DFT results

SCAN run on NaLiNb2O6 (space group C2/c) (remark: doubtful: it includes the strain energy of another functional's geometry) finished: enthalpy of mixing ΔH_mix from the C2/c end members LiNbO3 and NaNbO3 = -10.67 meV/atom